Calculated properties

When a neutral O-site vacancy in Li2CoTi4O4(PO4)4 (P1) (O-rich) is calculated with r²SCAN+U, the defect formation energy is 4.8 eV.

We ran DFT (r2SCAN) on BeZnGe2As4 (I-42m) and found that its density is 5.12 g/cm³, its energy above competing phases is 15 meV/atom and its cohesive energy is 3.29 eV/atom.

When the (010) face of Cu2HgGeTeS3 (Cm) is calculated with DFT (r2SCAN) (remark: on (010), next to Hg and S), the barrier to splitting gaseous H2 in r2SCAN is 0.871 eV and the transition-state energy for splitting H2 in r2SCAN is 0.87 eV.

When MgTi4Co5 (R-3m) is calculated with r²SCAN+rVV10, the largest atomic moment is 1.32 μB, the magnetisation is 0.27 T, the size of the spin polarisation at Fermi level is 91 % and the lead of parallel spins over the best other order is 57 meV per magnetic atom.

We ran DFT (r2SCAN) on perovskite CaSnO3 and found that its computed least direct gap is 3.37 eV.

When a vanadium substitutional on Sn in Ca6SnO8 (Fm-3m) is calculated with the study of a defect in HSE06 (with r²SCAN's lattice and size correction), the defect's donor level by HSE06, below the conduction-band bottom is 2.68 eV, the defect's acceptor level by HSE06, above the valence-band top is 3.66 eV and the defect's deepest level by HSE06, from the nearer band edge is 2.27 eV.

We ran DFT (r2SCAN) on the (001) face of Mg2Nb5O9 (P4/mmm) and found that its surface energy is 0.5 J/m².

We ran G0W0 from r²SCAN (with r²SCAN's spin-orbit coupling added) on MgHgCd2Se4 (I-42m) and found that its computed least direct gap by G0W0 with spin-orbit coupling is 1.77 eV and its computed excess of the least direct gap over the band gap by G0W0 with spin-orbit coupling is 0.00 eV.

We ran hybrid DFT (HSE06) on HfW2O8 (C2/c) and found that its computed least direct gap is 5.12 eV, its density is 7.86 g/cm³ and its energy above competing phases is 37 meV/atom.

We ran DFT (r2SCAN) on Y16RhSi31 (Fmm2) and found that its shear modulus is 30 GPa and its Young's modulus is 81 GPa.

In experiments on TiN (Fm-3m), the formation enthalpy is -336.6 kJ/mol (NaCl type). When rock-salt TiN (Fm-3m) is calculated with optB86b-vdW, the energy of formation is -2.0 eV per atom.

When the (010) surface of α-Mg2V2O7 (P21/c) is calculated with DFT (r2SCAN), the adsorption energy of H2O on a metal or metalloid ion is -1.10 eV, the adsorption energy of NH3 on a metal or metalloid ion is -1.18 eV and the adsorption energy of H2O on a metal or metalloid ion less that of NH3 is 0.08 eV.